| formula | space group | system | functional | remark | result | observed |
|---|---|---|---|---|---|---|
| tetragonal NbSc₂Si₂ | P4/mbm | (100)-oriented surface, film thickness 13.7 Å | DFT-HSE06 | - | work function φ 3.55 eV | - |
| cuprite (Cu₂O) | - | (311)-oriented surface, film thickness 3.8 Å | DFT-HSE06 | - | ionization potential 5.48 eV | Cu2O (Pn-3m): ionisation energy 5.4 eV |
| tetragonal PtIr₂Fe | I4̄m2 | (100)-oriented surface, film thickness 7.6 Å | HISS | - | density of states within about 0.2 eV of the Fermi energy 0.387 states/eV per atom; spin polarization near the Fermi level -23.63 %; maximum local spin moment 3.708 μ_B | - |
| monoclinic MoV₆ | C2/m | (100)-oriented surface, film thickness 4.4 Å | DFT (LDA) | - | work function φ 4.11 eV | - |
| orthorhombic In₂Te | Cmcm | (100)-oriented surface, film thickness 8.7 Å | SCAN+rVV10 | doubtful: it includes the strain energy of another functional's geometry | surface energy 0.40 J m⁻² | - |
| monoclinic Mo₂TaSi₆ | C2/m | (110)-oriented surface, film thickness 8.5 Å | DFT-r2SCAN | - | average nearest-neighbor distance 2.515 Å; distance between the top and bottom atomic planes of the slab 7.940 Å; shortest interatomic distance d_min 2.427 Å | - |
| monoclinic Al₅Cu₂Ru₂Ni | Cm | - | revTPSS | - | density of states within about 0.4 eV of the Fermi energy 0.473 states/eV per atom | - |
| rhombohedral In₄Ag₂PdLa | R3̄m | - | DFT-PBEsol | - | lowest zone-centre optic mode frequency (negative when imaginary) 45.40 1/cm | - |
| orthorhombic AuPt₃ | Pmmm | neutral Pt monovacancy (VPt) (next to 2 Au and 10 Pt), periodic cell with 32 atoms | DFT-r2SCAN | - | average outward movement of the atoms coordinating the defect site -0.051 Å; maximum host-atom displacement 0.112 Å | - |
| monoclinic Co₇Nb₂ | C2/m | (001)-oriented surface, film thickness 5.8 Å | DFT-PBEsol | - | work function φ 4.94 eV | - |
| tetragonal Ag₂BeSiSe₄ | I4̄ | - | DFT-HSE06 | - | volume per atom 22.4 Å³ per atom | - |
| hexagonal PdGdSb | P6₃mc | (101̄0)-oriented surface, film thickness 15.8 Å | DFT-r2SCAN | - | work function φ 4.40 eV | - |
| DyTl | Pm-3m | - | DFT-PBEsol | - | unit-cell edge length a 3.772 Å | a = 3.743 Å (CsCl type, X-ray diffraction) |
| Mg2InSbN4 | Pmn21 | Ag substituting for Mg, 1 in 16 | DFT (LDA) | - | net spin magnetization integrated over the cell 1 μ_B; maximum local spin moment 0.251 μ_B | - |
| orthorhombic AlAu₂Sr₂ | Fdd2 | - | SOGGA | - | density of states within about 0.4 eV of the Fermi energy 0.577 states/eV per atom | - |
| orthorhombic Ga₅InAs₃Sb₃ | Pmm2 | neutral Sb monovacancy (VSb) (site 1 of 3), periodic cell with 24 atoms | GAM | - | calculated energy gap between occupied and unoccupied states 0.000 eV | - |